According to HSE06, substitutional Ni on the La site (Ni_La) in hexagonal lanthana (charge +1, spin 2, about Cs symmetry, nucleus: Ni with 4 O at 1.86 to 1.93 Å, part of the defect and with the most spin) (remark: transition-metal guests' couplings missed their lab check; a lower, rearranged state exists; much of the isotropic part may be the PAW potential's error; the orbital term is left out, and may be large) has an isotropic ⁶¹Ni hyperfine coupling a of 44.9 MHz. At the PBEsol on HSE06 geometries level, the Sc–N complex (Sc_Al–N_i) in wurtzite aluminum nitride (P63mc, #186) (charge +2, spin 1/2, about Cs symmetry, nucleus: Al with 4 N at 1.86 to 1.92 Å, 3.37 Å from the atom with the most spin, mean of 2 alike) (remark: the isotropic part lacks core polarization) shows an isotropic ²⁷Al hyperfine coupling a of 3.25 MHz and an axial ²⁷Al hyperfine coupling b (A∥ = a + 2b) of 0.38 MHz. At the BEEF-vdW on rev-vdW-DF2 geometries level, an ordered monolayer of the sulfonic acid C8H18O3S (R-SO3H → RSO3* + ½ H2, R = octyl) on pristine Al(111) (remark: not checked against measurements; a thicker slab binds a little more weakly; a small difference, which magnifies errors) shows a reaction energy per added molecule (on going from 3.63 to 4.15 per nm², negative if favourable) of -2.0 eV and a reaction energy per added molecule (on going from 4.15 to 4.84 per nm², negative if favourable) of -0.4 eV. According to RPBE//rev-vdW-DF2, the SiH3Cl* → SiH2Cl* + H* step on Si-terminated t-WSi2(112) at a N(CH3)2 precoverage of 4.0 nm⁻² (supercell area of 1.24 nm²) has a reverse activation barrier from the separately adsorbed products of 1.38 eV and an energy of the transition state relative to the gas-phase reactant of 1.49 eV. At the rev-vdW-DF2 with spin-orbit coupling level, a HfSSe-GaSe heterobilayer in AbbA CbA stacking with HfSSe uppermost, its S atoms at the interface, Hf in the middle and Se outermost (registry given bottom first, anions in caps, strained to a shared lattice constant a) (remark: not checked against measurements) shows a calculated band gap of 0.72 eV. At the harmonic transition-state theory on optB88-vdW//rev-vdW-DF2 level, SiH3Cl* → SiH3* + Cl* over Si-terminated NiSi2(111) in the presence of 1.7 PF3 per nm² (supercell area of 1.15 nm²) (remark: the same calculation in rev-vdW-DF2 missed its lab check on clean surfaces' barriers; any barrier to entering the layer is left out; only an estimate, as no saddle converged) shows a log10 of the reaction probability per collision from the gas (300 °C, if the layer doesn't block it) of -4.5. At the harmonic transition-state theory on rev-vdW-DF2 level, the reaction Rh(CH2CHCHCH2)(Cp)* → Rh(CH2CHCCH2)(Cp)* + H* on Rh(111) precovered with 10.2 O per nm² (supercell area of 1.57 nm²) (remark: this method missed its lab check on clean surfaces' barriers; an adsorbate's ring lies on the surface, and has nearly left its metal; may be too fast, as any rise to the separated fragments isn't counted) shows a log10 of the forward rate constant in s⁻¹ (200 °C) of 3.1, a log10 of the forward rate constant in s⁻¹ (300 °C) of 5.1 and a log10 of the forward rate constant in s⁻¹ (400 °C) of 6.6. At the RPBE ΔSCF on r²SCAN+rVV10 geometries level, a Hf atom (bonded to 4 Br, and to 3 N of the surface) of intact adsorbed HfBr4 on TiN(111) with NH adsorbed at 100% of the lattice positions that the next N atoms would occupy (areal coverage of 1.08 per square nanometer) (remark: not checked against measurements; an idealized termination; less sure for a transition metal in a compound) shows a core-level Hf 4f7/2 binding-energy shift (relative to Hf bonded to 4 Br in gaseous HfBr4, after adding the adsorbate-free surface's work function) of -4.72 eV. At the optB88-vdW//rev-vdW-DF2 level, the reaction EtCpH* → (EtCp)* + H* on Ni/Si-terminated NiSi(111) precovered with 1.9 (EtCp) per nm² (1.54 nm² cell, EtCpH: 1-ethylcyclopentadiene) (remark: not checked against measurements) shows a reaction energy (each species adsorbed separately) of -0.66 eV. At the r2SCAN level, MgZnO2 (Pmc21) with Hf replacing 6.25% of the Zn atoms, i.e. 1.3×10²¹ Hf atoms per cm³ (ordered alloy phase, periodic dopants in the neutral charge state, undoped r2SCAN lattice vectors, spin-orbit effects omitted) (remark: not checked against measurements; one dopant per cell can't show mixed charge states) shows a number of free carriers per dopant in the host's bands of 0.00. At the HSE06 (relaxed in HSE06) + transition-state theory with r²SCAN prefactors level, interstitial H in amorphous SnO2 (156-atom sample no. 3) (remark: a learned potential made the glass; the activation energy is too high, to judge by measurements on In-Ga-Zn oxides) shows a log10 of the defect's diffusivity in cm²/s (charge +1, at 100 °C) of -17.2, a log10 of the defect's diffusivity in cm²/s (charge +1, at 200 °C) of -14.0, a log10 of the defect's diffusivity in cm²/s (charge +1, at 300 °C) of -12.0 and a log10 of the defect's diffusivity in cm²/s (charge +1, at 400 °C) of -10.6. At the r2SCAN level, the substitutional Mo-Ti pair (both on Cu sites) in copper (Fm-3m, #225) (cell with 108 lattice sites, actual separation 4.41 Å, nominal site separation 4.37 Å, 2 mutual host neighbours) (remark: this method missed its lab check on indium's pairs in Cu and Ag; the interaction reaches far, so further shells and periodic images may matter) shows a binding energy (positive if they attract) of 0.178 eV. According to PBEsol ΔSCF on r²SCAN+rVV10 geometries, a C atom (bonded to 3 H and C) of intact adsorbed BuSH on hydroxylated monoclinic ZrO2(-111), with 4.5 bridging OH per nm² (coverage 0.75 per nm²) (remark: not checked against measurements; at best metastable, as a reacted form is lower; a bond of the surface opens) has a core-level C 1s binding-energy shift (relative to C bonded to 3 H and C in gaseous BuSH) of -1.18 eV. At the r²SCAN+rVV10//rev-vdW-DF2 level, the fragmentation of surface-bound SiH3CH3 into CH3 and SiH3 adsorbates on Si-terminated CoSi2(111) after preadsorption of 9.9 × 10¹⁴ Cl atoms/cm² (supercell area of 1.12 nm²) (remark: the same calculation in rev-vdW-DF2 missed its lab check on clean surfaces' barriers; the surface itself rearranges; the layer has a lower arrangement that the search missed; may include a further rebuilding of the surface; no saddle, and the path may rise further) shows an energy of the proposed path's top above the adsorbed reactant of 3.51 eV. At the ωB97M-V/C-PCM//B3LYP-D4 level, Si-Br hydrolysis (aq., H3PO4-assisted, Si(SiH3)3-Br cluster for post-halogen-etch Si) (3 additional explicit water molecules, 1 M etchant, associative mechanism) (remark: this method missed its lab check; no saddle was found, so a constrained structure stands in for it) shows a Gibbs energy of the first transition state relative to the separated reactants (Si-O forms, 25 °C) of 34.7 kJ/mol. At the binary-encounter-Bethe (BEB) theory on G0W0 levels//ωB97X-D3(BJ) level, gaseous WS3 (name: tungsten trisulfide) (remark: not checked against measurements) shows a peak total electron-impact ionization cross section of 17.6 Å² and an electron energy at the peak of the ionization cross section of 59 eV.